DFT results

| Compound | Symmetry | Case | Theory | Remark | Result |
|---|---|---|---|---|---|
| pristine (110) surface of rutile SnO2 | - | ordered monolayer of the phosphonic acid C11H25O4P (R-PO(OH)2 → RPO3H* + H*, R = 11-hydroxyundecyl, H* on a surface anion) | rev-vdW-DF2 | not checked against measurements; sensitive to the slab's thickness; a small difference, which magnifies errors; at one density or more, a proton has passed between the heads, so the equation gives their average form; at one density or more, protons moved, so the layer isn't quite the equation's product | differential reaction energy per molecule from 2.33 to 3.11 molecules/nm² (negative = favorable) -3.0 eV |
| pristine anatase TiO2(101) | - | C atom (bonded to 3 H and C) of intact adsorbed EtCOOH, coverage = 0.86/nm2 | HSE06 ΔSCF on r2SCAN+rVV10 geometries | - | BE(C 1s) relative to E_vac of the surface prior to adsorption (single-line experimental calibration) 290.58 eV |
| amorphous In-Ga-Zn-O (In:Ga:Zn = 1:1:2) | - | O atom (neighbours Zn at 1.92 Å (which has 3 O), Ga at 1.93 Å (4 O), Zn at 2.11 Å (5 O), In at 2.17 Å (6 O); 2.55 Å from the defect) at an O vacancy holding one H (charge -1; as H on metal; the missing O was bonded to 1 In, 1 Ga and 2 Zn; nearest metals In at 1.7 Å, Zn at 2.1 Å, Zn at 2.2 Å, Ga at 2.6 Å and Ga at 3.5 Å) | HSE06 on r2SCAN geometries | such values missed their lab check; a learned potential made the glass; metals trap two of the electrons, and in HSE06 such forms are almost never as stable as charge +1; the sign means little, as η is near 1 | nuclear quadrupole coupling constant C_Q of ¹⁷O -1.90 MHz; η (EFG) 0.94 |
| amorphous Si3N4 with 4.3 NH2 and 4.3 NH per nm² | - | band of the antisymmetric C-H stretch of CH3 bonded to N (the 3rd highest in wavenumber of 3 such; 3 modes per cell) at the reacting site after the step N-H* + Hf(NMe2)4 → N-Hf(NMe2)3* + HNMe2, 1.2 nm² cell | DFT (PBEsol) | not checked against measurements; one small patch, and a learned potential made the glass; the product may have lower forms; rough, from few k-points | total in-plane IR intensity per cell (both components added) 190 km/mol |
| reaction Ir(CH2CHCHCH2)(Cp)* → Ir(CH2CHCHCH2)* + (Cp)* on Ir(211) precovered with 1.6 (Cp) per nm² | - | lateral cell area: 1.82 nm² | optB88-vdW//rev-vdW-DF2 | the same calculation in rev-vdW-DF2 missed its lab check on clean surfaces' barriers; the barrier may be too high, as the path starts above the reactants' lowest state; the clean surface was searched harder than the layer; DFT didn't follow the whole path; the clean surface's value is doubtful; it binds differently on the clean surface | TS energy shift, covered minus clean surface, gas-referenced 2.10 eV |
| the reaction Hf(CH3NCH2)* → Hf* + CH3NCH2* on Si-terminated HfSi(210) (axes b < c < a) | - | - | optB88-vdW//rev-vdW-DF2 | the same calculation in rev-vdW-DF2 missed its lab check; the saddle has no imaginary mode on a rigid slab | activation energy from the adsorbed reactant 1.31 eV |
| aqueous cleavage of the Ge-O bond in Ge(GeH3)2(OH)-OGeH3 (cluster model of germanium's native oxide) by H3PO4 | - | associative pathway, 3 additional explicit waters, etchant concentration 1 mol/L | ωB97M-V/C-PCM//B3LYP-D4 | this method missed its lab check | ΔGPC relative to isolated reactants (T = 25 °C) 2.0 kJ mol⁻¹ |
| am-In2O3 | - | O atom (neighbours In at 2.14 Å (which has 6 O), In at 2.16 Å (6 O), In at 2.16 Å (6 O), In at 2.20 Å (6 O)), pristine, quenched model 5, 1 eV broadening, energies calibrated against the measured ZnO peak | LAK with a full core hole on r2SCAN geometries | such values missed their lab check; a learned potential made the glass | O K-edge XANES onset energy at σ = 0.25 Mb 532.16 eV; O K-edge XAS centroid (528–548 eV) 538.10 eV; O K-edge NEXAFS peak position (1st of 2) 534.0 eV; energy of the 2nd of 2 peaks in the O K-edge XANES 539.5 eV |
| Hf at the Σ13 (320)[001] symmetric tilt grain boundary in fcc Cu | - | one impurity atom per 0.69 nm² | r2SCAN meta-GGA | not checked against measurements | surface segregation energy from a substitutional site in bulk Cu, solute left at its as-cleaved site (negative if bound) -0.07 eV |
| amorphous In-Ga-Zn-O (In:Ga:Zn = 3:1:1) | - | O atom (bonded to 2 In and 1 Ga; 2.99 Å from the defect) at an O vacancy holding one H (charge -1; as H on metal; the missing O was bonded to 3 In and 1 Zn; nearest metals In at 2.0 Å, Zn at 2.2 Å, In at 2.3 Å, In at 2.3 Å and Ga at 3.0 Å) | r2SCAN meta-GGA | not checked against measurements; a learned potential made the glass; it may ionize in a larger cell; metals trap two of the electrons, and in HSE06 such forms are almost never as stable as charge +1; includes a lasting rearrangement of the glass; without the cell's charged background, about 0.2 eV higher per unit of positive charge; with the core hole its sign may differ | initial-state oxygen 1s core-electron binding energy minus its mean value in the film without defects -0.48 eV; initial-state contribution to the O 1s binding energy shift, referenced to the same atom with no defect present -0.35 eV |
| O vacancy near the interface of HfO2 on SiO2 on Si(110) | - | a-SiO2 on the top Si(110) face, 1.2 Å into the SiO2 from interface 1, site coordination 2 Si | HSE06 hybrid DFT | one site in one model; a metastable level; not converged with the cell's size; this method missed its lab check | trap energy ET − EV for the +2/+1 transition, referenced to the Si valence band 0.20 eV; depth of the (+2/+1) transition level below the Si conduction band edge 0.92 eV; Et − Ev (+2/+1), a-SiO2 3.78 eV; depth of the (+2/+1) defect level below the conduction band edge of amorphous SiO2 3.69 eV; Et − Ev (+2/+1), a-HfO2 3.06 eV; depth of the (+2/+1) defect level below the conduction band edge of amorphous HfO2 2.50 eV |
| hydroxylated (-111) surface of monoclinic HfO2 with 2.3 terminal and 2.3 bridging OH groups per nm² | - | surface O atom (bonded to 3 Hf, and to Si of the adsorbate; 1.4 Å below the adsorbate-free surface's top heavy atom) beside the adsorbed product of the step O-SiH2(NEt2)* + H2O → O-SiH2(OH)* + HNEt2 (earlier: SiH2(NEt2)2 binds at O-H and loses NEt2 as HNEt2), coverage = 0.76/nm2 | HSE06 ΔSCF on r2SCAN+rVV10 geometries | its lab check passed, but had no case like this; the product may have lower forms | BE(O 1s) relative to E_vac of the surface prior to adsorption (single-line experimental calibration) 535.70 eV; oxygen 1s core-electron binding energy shift (ΔCEBE) from the same level in the substrate 0.50 eV |
| H-covered Ge(110) | - | reaction H* + H* → H2(g) (recombinative desorption) at two top atoms that face each other across a trough (Ge-H and Sn-H), 1.36 nm² cell | transition-state theory on r2SCAN+rVV10 | this method missed its lab check on barriers | common logarithm of the reaction rate constant over the barrier (s⁻¹) at T = 300 °C 2.3; common logarithm of the reaction rate constant over the barrier (s⁻¹) at T = 400 °C 4.1; common logarithm of the reaction rate constant over the barrier (s⁻¹) at T = 500 °C 5.5 |
| RhH(CO)4(ads) → Rh(CO)4(ads) + H(ads) on Rh(111) at a CO precoverage of 6.0 nm⁻² | - | lateral cell area: 1.01 nm² | harmonic transition-state theory on RPBE//rev-vdW-DF2 | a ligand is bound by another atom than usual; the layer rearranges into a higher form than its reference, and a lower one may exist | log10 of the site-normalized backward rate constant in s⁻¹ at unit coverages, 300 °C 4.7 |
| amorphous Ga2O3 | - | Ga atom (neighbours O at 1.83, 1.88, 1.89 and 1.89 Å; H at 2.19 Å; nearest metal Ga at 2.82 Å; 2.07 Å from the defect) at an O vacancy holding one H (charge 0; as H on metal; the missing O was bonded to 3 Ga; nearest metals Ga at 1.9 Å, Ga at 2.1 Å, Ga at 2.1 Å, Ga at 3.1 Å and Ga at 3.6 Å) | HSE06 on r2SCAN geometries | not checked against measurements; a learned potential made the glass; this method's Ga and In couplings were 30 to 70% too small in two measured radicals; the isotropic part lacks core polarization; this form is never the stable one in HSE06 | isotropic hyperfine parameter for ⁶⁹Ga 267 MHz; principal ⁶⁹Ga hyperfine coupling constant of smallest magnitude 262 MHz; intermediate-magnitude principal value of the ⁶⁹Ga hyperfine tensor 262 MHz; principal ⁶⁹Ga hyperfine coupling constant of largest magnitude 279 MHz |
| reaction NiCp(NO)* + H* → Ni(NO)* + CpH* on Al-terminated Ni2Al3(10-11) | - | - | rev-vdW-DF2 | this method missed its lab check; probably too high; only an estimate, as no saddle converged | E_act vs. separately adsorbed reactants 2.19 eV |
| VSi2 | P6_222 | site-exchange disorder, degree of long-range order 0.50 on a scale from 0 (random) to 1 (ordered), ferromagnetic initial guess | DFT (PBEsol) | the lattice partly rebuilt itself on relaxing; a cell changed shape, which a film might not allow | mass per unit volume 4.52 g/cm^3; volume dilatation referred to a perfect lattice of as many sites (uncertain by no less than 0.5 percentage points) 5.3 % |
| clean GaAs(110) surface | - | reaction Zn (adatom) + Ga (top layer) → Zn (top layer) + Ga (adatom) (incorporation of an adatom), lateral cell area of 1.35 nm² | r2SCAN+rVV10 | not checked against measurements | incorporation energy (negative if favorable) -0.24 eV |
| EtSH adsorbed on bare tetragonal SrTiO3(001), TiO2-ended | - | coverage 0.83 per nm², intact | rev-vdW-DF2//r2SCAN+rVV10 | not checked against measurements; the real surface's reconstruction is left out | binding energy to the surface (negative if bound) -0.91 eV |
| monoclinic ZrO2 | - | Cl-on-O substitution complexed with a N-on-O substitution (Cl_O–N_O), charge +1, spin 1/2, on the O site with 3 Zr at a mean 2.09 Å and the O site with 3 Zr at a mean 2.09 Å, about C1 symmetry, nucleus: Zr with 5 O at 2.05 to 2.19 Å, 1 N at 2.23 Å and 1 Cl at 2.45 Å, 2.23 Å from the atom with the most spin | PBEsol on HSE06 geometries | this charge is never the stable one | quadrupole interaction constant eQV_zz/h for zirconium-91 -30.2 MHz; atomic spin population (Voronoi partitioning) -0.009 electrons |
| C2/m β-Ga2O3 with 4.17% Mn-for-Ga substitution (1.6×10²¹ dopants per cm³) | - | neutral dopant in a periodic supercell, site coordinated by 6 O, undoped r2SCAN lattice parameters, Cs site symmetry, without SOC | TASK on r2SCAN geometries | not checked against measurements | calculated Eg (undoped host) 4.058 eV |
| the reaction SiCl4* → SiCl3* + Cl* on Si-terminated MnP-type RhSi(011) (axes b < a < c) precovered with 12.6 Si per nm² | - | 1.58 nm² cell | r2SCAN+rVV10//rev-vdW-DF2 | the same calculation in rev-vdW-DF2 missed its lab check on clean surfaces' barriers; the search may have missed a lower arrangement of the layer; the saddle is mainly another motion than the bond's breaking | activation energy from the adsorbed reactant 0.56 eV; saddle-point energy with respect to the gaseous reactant 0.11 eV |
| CoCl2(10-14) with one added CoCl2 unit | - | reaction Co* + THF(g) → Co(THF)* at the added Co atom (originally bonded to 4 Cl), 1.49 nm² cell | rev-vdW-DF2//r2SCAN+rVV10 | not checked against measurements | reaction energy of the ligand's uptake -1.14 eV |
| MoC | P-6m2 | Ag diffusion via vacancies, substituting for Mo, as a complex with a vacant Mo site | r2SCAN meta-GGA | - | Bader charge on Ag at the saddle point 0.26 e; Ag magnetic moment at the saddle point 0 μ_B; relaxation volume ΔV_rel at the transition state 1.9 Å³; nearest silver-carbon distance at the transition state 2.17 angstrom; nearest silver-molybdenum distance at the transition state 2.54 angstrom |